Simulation summary

At the r2SCAN level, Si3CO8 [C2, #5] shows an energy of formation of -2.46 eV per atom.
According to optB88-vdW, Hf6ZrTiN8 [Cm] (remark: doubtful: it includes the strain energy of another functional's geometry) has an energy of formation of -1.97 eV per atom.
According to LDA, Nb3Co5Ni3 [Cm, #8] (remark: doubtful: it includes the strain energy of another functional's geometry) has an energy of formation of -0.16 eV per atom.
At the PBE level, TaNbPN [P1, #1] (remark: doubtful: it includes the strain energy of another functional's geometry) shows an energy of formation of -0.82 eV per atom.
At the PBE level, GaAlO3 [R3c, #161] shows an energy of formation of -2.37 eV per atom.
At the PET-OMat-S (machine-learned potential) level, Ni6CuIn3Au2 [Pmm2] shows an energy of formation of 0.00 eV per atom.
According to PBE+D3, MgZnGe2O6 [R3] has an energy of formation of -1.99 eV per atom.
According to PBEsol, ordered MgCrPBr0.25Cl0.75 [Imm2, #44] has an energy of formation of -0.34 eV per atom.
According to rev-vdW-DF2, ordered SnS0.75Se0.25 [Pm, #6] has an energy of formation of -0.56 eV per atom.
At the PBE level, a 2D sheet of ordered Sc2Se0.5S2.5 shows an energy of formation of -1.73 eV per atom.
According to PBE+D3(BJ), ordered Ge2Sn0.5Si0.5N4 [Pm, #6] (remark: doubtful: it includes the strain energy of another functional's geometry) has an energy of formation of -0.17 eV per atom.
At the PBEsol level, a 2D sheet of ZrAsBr [P3m1, #156] (1L) (remark: doubtful: it includes the strain energy of another functional's geometry) shows an energy of formation of -0.98 eV per atom.
At the PBE level, BeZnO2 [Cm, #8] shows an energy of formation of -2.05 eV per atom.
According to PBE+D3(BJ), a 2D sheet of WVS4 [C2/m, #12] (1L) has an energy of formation of -0.86 eV per atom.
At the LDA level, a 2D sheet of ordered GeS0.25Se0.25Te0.5 [Pm, #6] (1L) (remark: doubtful: it includes the strain energy of another functional's geometry) shows an energy of formation of -0.07 eV per atom.
At the PBEsol level, ordered Sn0.25Si0.5Ge0.25O2 [P-1, #2] shows an energy of formation of -2.23 eV per atom.